DFT (r2SCAN) run on substitutional N on the O site in amorphous Ga-Zn-O (Ga:Zn = 1:1), in place of an O atom that was bonded to two Ga (1.85, 1.89 Å) and two Zn (2.12, 2.25 Å) (remark: a learned potential made the glass; not checked against measurements, and a related check on crystals missed; a single hole may be bound too weakly; one site in one model) finished: transition level ε(-/0) measured down from the CBM = 0.80 eV, transition level ε(-/0) measured from the VBM = 0.81 eV
DFT (r2SCAN) run on H_i in a-In-Ge-O (In:Ge = 5:1), structure 5, 155 atoms per cell (remark: a learned potential made the glass; not checked against measurements; the RPA puts such levels lower in energy; the trap may ionise in a larger cell) finished: depth of the thermodynamic transition level ε(+1/-1) below the CBM, using the most stable site for each charge = -0.85 eV
hybrid DFT (HSE06) run on an O vacancy in amorphous In-Sn oxide (In:Sn = 1:1), mean over 4 sites with 2 In + 1 Sn around the O site (remark: a learned potential made the glass; not checked against measurements; the RPA puts such levels lower in energy; some of its traps are shallow in r2SCAN, and may ionise in a larger cell) finished: transition level ε(0/2+) measured down from the CBM = -0.41 eV, E_CBM − E(+2/0) with both charge states at the same site = 0.03 eV
DD-PBE0 run on hydrogen interstitial defect in amorphous In-W-Zn oxide of metal composition In:W:Zn = 3:1:2, structure 3, 155 atoms per cell (remark: a learned potential made the glass; not checked against measurements) finished: (+1/-1) CTL below the CBM (minimum-energy site for each charge, hydridic H only at -1) = -0.17 eV, depth of the thermodynamic transition level ε(+1/-1) below the CBM, using the most stable site for each charge = 0.21 eV